Within r2SCAN+rVV10, an unsupported (101) nanosheet comprising 8 cationic layers of orthorhombic Pca21-HfO<sub>2</sub> (c is the polar axis, no adsorbates, in-plane lattice allowed to relax, areas and surface polarity labels refer to the as-cut slab) (remark: this method missed its lab check; the film left that phase as it relaxed, and what it became depends on the search) is found to have an interlayer relaxation between cation layers 1 and 2 relative to the bulk (numbered from the positive polar surface) of -1.5 %, an interlayer relaxation between cation layers 2 and 3 relative to the bulk (numbered from the positive polar surface) of 8.2 %, an interlayer relaxation between cation layers 3 and 4 relative to the bulk (numbered from the positive polar surface) of 9.7 %, an interlayer relaxation between cation layers 4 and 5 relative to the bulk (numbered from the positive polar surface) of 7.3 %, an interlayer relaxation between cation layers 5 and 6 relative to the bulk (numbered from the positive polar surface) of 9.7 % and an interlayer relaxation between cation layers 6 and 7 relative to the bulk (numbered from the positive polar surface) of 8.1 %.
Within RPBE//rev-vdW-DF2, SiHCl_ads → SiCl_ads + H_ads on silicon-terminated CoSi<sub>2</sub>(111) is found to have an activation energy from the adsorbed reactant of 0.88 eV.
SiO2 (space group P3121) (α-quartz structure, in shear on (10-11) along [-12-10], other stresses relaxed) was studied in PBEsol (remark: the same calculation in r2SCAN missed its lab check; the functionals may not fail in the same way; the indices depend on the axes' setting, which may be turned 180° about c from the usual one), where its ideal shear strength (first maximum of the true stress) equals 17.5 GPa.
Within HSE06 on r2SCAN+rVV10 geometries, polar orthorhombic (space group No. 29) ZrO<sub>2</sub> co-substituted with Y (6.25% of cation sites) and Ge (3.12% of cation sites) plus compensating O-site vacancies (1.56% of O sites) (stress-free, single Zr<sub>29</sub>Y<sub>2</sub>GeO<sub>63</sub> special quasirandom structure, collective polarization reversal through the Pbcm intermediate with oxygen crossing the cation planes) is found to have a calculated VBM–CBM gap (at the transition state) of 5.00 eV.
Within transition-state theory on HSE06-D3(BJ)//r2SCAN+rVV10, the reaction O-H* + HfCl4 → O-HfCl3* + HCl at a full inhibitor layer of (dimethylamino)trimethylsilane (bound by SiMe3(NMe2) + H* → SiC3H9* + C2H7N; 3.4 per nm²) on amorphous InGaZnO4 with 6.9 OH per nm² (1.16 nm² cell, gas at 10 Pa) (remark: not checked against measurements; a product has no bond to the surface, and might desorb; a surface atom is drawn up, over an unknown barrier; from a constrained structure, not a true saddle; one patch of a glass that a learned potential made; the slab has a lower form; the true top may be higher; with estimated vibrations) is found to have a log10 of the site-normalized net reaction rate in s⁻¹ at 150 °C, with competing channels neglected of -15.9, a log10 of the site-normalized net reaction rate in s⁻¹ at 250 °C, with competing channels neglected of -13.2 and a log10 of the site-normalized net reaction rate in s⁻¹ at 350 °C, with competing channels neglected of -11.4.
the gas-phase ion-pair formation e⁻ + PO(OMe)2 → P(OMe)2⁺ + O⁻ + e⁻ was studied in PBE0-D3(BJ)//ωB97X-D3(BJ) (remark: not checked against measurements), where its reaction threshold energy from thermochemistry at 0 K equals 10.54 eV.
dissociative ionization of gaseous Zn(SiH<sub>3</sub>) by electron impact yielding Zn⁺ + SiH<sub>3</sub> + 2 e⁻ was studied in CCSD(T)//ωB97X-D3(BJ) (remark: not checked against measurements), where its reaction threshold energy from thermochemistry at 0 K equals 9.95 eV.
Within DD-PBE0 on HSE06 geometries, F on O's site next to interstitial H in alpha-Al2O3 (space group R-3c) (charge +1, spin 1/2, about C1 symmetry, nucleus: O with 4 Al at 1.86 to 1.98 Å and 1 H at 2.05 Å, 2.05 Å from the atom with the most spin) (remark: this charge is never the stable one) is found to have an a<sub>iso</sub>(¹⁷O) of -29.6 MHz, a ¹⁷O anisotropic HFCC A<sub>aniso</sub> (A∥ = A<sub>iso</sub> + 2A_aniso) of -7.65 MHz, an e²qQ/h for ¹⁷O of 2.24 MHz and a net spin within the atom's Voronoi cell of 0.040 electrons.
Within RPBE-D3//r2SCAN+rVV10, acetic acid adsorbed on β-Si3N4(0001) with 6.0 F and 6.0 NH per nm² (coverage 0.67 per nm², intact) (remark: not checked against measurements) is found to have a ΔE<sub>ads</sub> (negative means binding) of -0.56 eV.
Within scalar-relativistic ωB97M-V, a pair of neutral Na and W atoms in vacuum (lowest electronic state found, head-on collision, vs. center-of-mass energy) (remark: not checked against measurements; lacks spin-orbit coupling, which matters here) is found to have a closest-approach distance at 1 eV of 2.049 angstrom, a closest-approach distance at 3 eV of 1.861 angstrom, a closest-approach distance at 10 eV of 1.567 angstrom, a closest-approach distance at 30 eV of 1.283 angstrom and a closest-approach distance at 100 eV of 0.988 angstrom.
Within PBEsol ΔSCF on r2SCAN+rVV10 geometries, a C atom (bonded to H, 2 C and Zr; one of 5 alike) of intact adsorbed ZrCp(NMe2)3 on Mo(110), with half a layer of O in threefold hollows (2×1) (coverage 0.89 per nm²) (remark: not checked against measurements; at best metastable, as a reacted form is lower; a charge-transfer final state, so the main line may lie higher) is found to have a core-level C 1s binding-energy shift (relative to C bonded to H, 2 C and Zr in gaseous ZrCp(NMe2)3, after adding the adsorbate-free surface's work function) of 0.14 eV.
the gas-phase dissociative electron attachment e⁻ + Fe(CO)3(NH3) → Fe(CO)2(NH3)⁻ + CO was studied in ωB97M-V//ωB97X-D3(BJ) (remark: not checked against measurements; a ground state's spin is unsure; spin-contaminated), where its reaction threshold energy from thermochemistry at 0 K equals 1.16 eV.